Simulation summary

Formula	Symmetry	System	Method	Remark	Result
trisilylamine adsorbed on fluorinated monoclinic HfO2(-111), with 18.3 F per nm²	-	coverage 0.76 per nm², intact	r2SCAN+rVV10	not checked against measurements; the surface is metastable, as it has a lower form; a bond of the surface opens	electronic adsorption energy ΔE_ads, exothermic negative -0.68 eV
reaction Mo((CH3)3CN)2(CH3NCH2)(N(CH3)2)* → Mo((CH3)3CN)2(N(CH3)2)* + CH3NCH2* on Mo(321)	-	-	RPBE//rev-vdW-DF2	-	reaction barrier measured from the adsorbed reactant 0.36 eV
the reaction NH* + O* → OH* + N* on Si-terminated C54-TiSi2(111)	-	-	harmonic transition-state theory on optB88-vdW//rev-vdW-DF2	the same calculation in rev-vdW-DF2 missed its lab check on barriers	log10 of the forward rate constant in site⁻¹ s⁻¹ at 200 °C and unit coverages 8.1; log10 of the forward rate constant in site⁻¹ s⁻¹ at 300 °C and unit coverages 9.0; log10 of the forward rate constant in site⁻¹ s⁻¹ at 400 °C and unit coverages 9.6; log10 of the reverse rate constant in s⁻¹ at 300 °C, per site at unit coverages 11.9
a 3-layer stack of MoS2 in AbA BcB AbA stacking	-	sites lettered from the bottom, anions in capitals	rev-vdW-DF2 with spin-orbit coupling	not checked against measurements	average electrostatic potential at the atoms of layer 2 relative to those of layer 1 (layers numbered from the bottom) -51.3 mV; average electrostatic potential at the atoms of layer 3 relative to those of layer 2 (layers numbered from the bottom) 51.3 mV
gaseous TiCl3(NSi2H6)	-	name: trichloro(disilylamido)titanium	binary-encounter-Bethe (BEB) theory on Hartree-Fock orbitals with an ωB97M-V threshold	not checked against measurements; Hartree-Fock's electronic state may differ from DFT's	electron-impact ionization rate constant (Maxwellian EEDF, Te = 2 eV) 2.8e-16 m³/s; electron-impact ionization rate constant (Maxwellian EEDF, Te = 3 eV) 3e-15 m³/s; electron-impact ionization rate constant (Maxwellian EEDF, Te = 5 eV) 2.4e-14 m³/s; electron-impact ionization rate constant (Maxwellian EEDF, Te = 10 eV) 1.4e-13 m³/s
gas-phase dissociative ionization e⁻ + GeH3(vinyl) → GeH2(vinyl) + H⁺ + 2 e⁻	-	-	CCSD(T)//ωB97X-D3(BJ)	not checked against measurements	0 K thermochemical threshold energy 17.14 eV
single W adatom on the Ru(0001) surface whose outermost layer is one-quarter Mn	-	-	DFT (PBEsol)	not checked against measurements; the added element's arrangement is assumed	hopping diffusion barrier E_hop along the lowest-barrier direction 0.896 eV
reaction Ni(CH2CHCH2)(Cp)* → Ni(cyclo[CCHCHCHCH])(CH2CHCH2)* + H* on Al/Ni-terminated NiAl(110) precovered with 0.6 Ni(Cp) per nm²	-	1.64 nm² cell	r2SCAN+rVV10//rev-vdW-DF2	this method puts whole depositions too far uphill	reaction energy with each species adsorbed separately -1.01 eV
a-In–Ga–Zn–O with cation ratio In:Ga:Zn = 1:3:6	-	O atom (bonded to 1 Ga and 2 Zn; 3.04 Å from the defect) at interstitial H (charge +1; as a hydroxyl; nearest metals Zn at 2.5 Å, Zn at 2.5 Å, In at 2.7 Å, Ga at 2.9 Å and Zn at 3.0 Å)	LAK on r2SCAN geometries	such values missed their lab check; a learned potential made the glass; the structure isn't a minimum in HSE06	C_Q(¹⁷O) 3.75 MHz
gaseous ScH(OMe)2	-	name: hydridodimethoxoscandium	r2SCAN-D4//ωB97X-D3(BJ)	not checked against measurements	IP_vert 8.72 eV; adiabatic ionisation energy 8.39 eV; EA_vert 0.33 eV; electron affinity (adiabatic) 0.53 eV; anion vertical electron detachment energy (VEDE) 0.65 eV
Ir(111), with a quarter layer of O in fcc hollows (2×2)	-	C atom (bonded to O, and to Ir of the surface) of intact adsorbed CO, coverage 0.98 per nm²	r2SCAN+rVV10	-	C–O bond length 1.14 Å; C–Ir bond length to the surface 1.84 Å; z coordinate relative to the highest non-hydrogen atom of the slab without adsorbate 0.8 Å
bilayer of α-In2Se3-type Ga2Se3 (fourfold side down) in AbBcA CbBaC stacking	-	sites lettered from the bottom, anions in capitals	optB86b-vdW	not checked against measurements; rough, as the gap is nearly or fully closed; sensitive to the choice of valence shells	energy relative to AbBcA BaAcB stacking 0.74 meV per unit cell; vertical distance between the nearest atomic planes of adjacent layers 3.159 Å
Si–Si scission by OH⁻(aq) at SiF-Si in a Si(111) cluster model (corner site, H-terminated Si10 cage)	-	3 further explicit waters, etchant at 1 mol/L, associative path	r2SCAN-D4/SMD//B3LYP-D4	this method missed its lab check	G(reactant complex) − G(separated reactants) at 25 °C 29.7 kJ/mol; relative Gibbs energy of TS1 (Si-O formation, 25 °C, separated reactants taken as zero) 45.8 kJ/mol; Gibbs free energy of the first intermediate (adduct) relative to the separated reactants at 25 °C -14.5 kJ/mol; G_rel of intermediate 2 after bond scission and attachment of a new group to the center (25 °C, reference: separated reactants) 4.2 kJ/mol; ΔG‡ for H transfer via TS3 measured from the separated reactants at 25 °C 4.5 kJ/mol; ΔGPC relative to isolated reactants (T = 25 °C) -83.4 kJ/mol
reaction Si(CH3)3(N(C(CH3)(NCH3))(CH3))* → Si(CH3)2(N(C(CH3)(NCH3))(CH3))* + CH3* on Cu(111)	-	-	r2SCAN+rVV10//rev-vdW-DF2	the same calculation in rev-vdW-DF2 missed its lab check	reaction barrier measured from the adsorbed reactant 1.42 eV; ETS relative to the gas-phase reactant 0.15 eV
diamond cubic silicon	Fd-3m	F_{i}-Pt_{Si} associate, charge 0, spin 1/2, about Cs symmetry, nucleus: Si with 4 Si at 2.34 to 2.37 Å, 4.02 Å from the atom with the most spin, mean of 2 alike	DD-PBE0 on HSE06 geometries	sensitive to the k-mesh; the isotropic part lacks core polarization	²⁹Si isotropic hyperfine coupling constant -14.7 MHz; axial spin-dipolar term b of the ²⁹Si A-tensor (A∥ = a_iso + 2b) -3.13 MHz
amorphous organosilicate dielectric (SiCOH) averaging 0.33 methyl groups per silicon atom (simulated as Si30C10O55H30)	-	one Ne atom, at one cell's lowest site, centred 2.57 Å from the nearest atom of the undisturbed glass, closest contact Ne to H 2.65 Å	PBE0-D3(BJ) on r2SCAN+rVV10 geometries	not checked against measurements; the glass is a bond-switching model	E(host + dissolved gas) − E(host) − E(free gas) -0.05 eV